First-principles data

| crystal | symmetry | method | volume [Å³/atom] |
|---|---|---|---|
| Pd₈Ba₄PN₃Sb₄ | I4mm, No. 107 | PET-OMat-S (machine-learned potential) | 22.0 |
| In5GaN6 | P-4m2 | PET-OMat-S (machine-learned potential) | 15.3 |